DFT results

Crystal, Case, Method, Remark, Result
rutile cell of 16 TiO₂ formula units in which zirconium replaces 1 of the titanium atoms, "stress-free, space group Fmm2, the ideal rutile cell's axes a ≤ b", PBEsol, not checked against measurements, a-axis length 4.609 Å; lattice parameter b 4.609 Å; c-axis length 2.962 Å; volume per formula unit 31.45 Å^3; maximum deviation of the cell angles from 90° 0.2 deg
polar orthorhombic Hf₀.₅Zr₀.₅O₂ (space group 29) with cation-site Ca at 6.25% and compensating O vacancies on 3.12% of the O sublattice, "(111) film, -2% biaxial strain, one Hf₁₅Zr₁₅Ca₂O₆₂ SQS", LDA, not checked against measurements, cell length a 5.156 Å; lattice constant b 4.970 Å; unit-cell parameter c 5.031 Å